Calculated properties

cubic Zn₇Ta (Fm3̄m, no. 225), +1.5% [111] uniaxial strain by PET-OMAD-S (machine-learned potential) => energy relative to the unstrained structure 1.472 meV per atom, axial stress under uniaxial loading (tensile positive) 2.136 GPa
tetragonal PtBa₂O₂F₂ (I4/mmm, no. 139), (110) biaxial strain, ε = -2.4% by r²SCAN (remark: doubtful) => energy relative to the unstrained structure 10.28 meV per atom
AgCuO2 (P21/c), +5.4% shear strain between [100] and [010] by MACE-MPA-0 (machine-learned potential) => energy relative to the unstrained structure 3.955 meV per atom, shearing stress 1.896 GPa
GeSn3S6Te2 (P3m1), +1.12% shear strain between [11-20] and [1-100] by rev-vdW-DF2 => energy relative to the unstrained structure 0.137 meV per atom, shearing stress 0.197 GPa
orthorhombic In₄Cu₄Se₇S (Imm2, no. 44), -3.6% [010] uniaxial strain by SG4 => energy relative to the unstrained structure 6.458 meV per atom, axial stress under uniaxial loading (tensile positive) -2.393 GPa
B2 PdAl (Pm-3m), +1.6% biaxial strain in the (001) plane by DFT-LDA (remark: doubtful: the k-mesh, or the interpolation on it, may be too coarse) => energy relative to the unstrained structure 1.825 meV per atom, average in-plane normal stress (+ tensile, − compressive) 1.905 GPa
B2 RuTi, uniaxial ε_[111] = +1.5%, ε_⊥ = 0 by MACE-MPA-0 (machine-learned potential) => energy relative to the unstrained structure 3.296 meV per atom, axial stress under uniaxial loading (tensile positive) 4.700 GPa
tetragonal Cd₄SSe₂Te (P4̄m2, no. 115), +1% [001] uniaxial strain by Stillinger-Weber (force field) => energy relative to the unstrained structure 0.528 meV per atom, axial stress under uniaxial loading (tensile positive) 0.601 GPa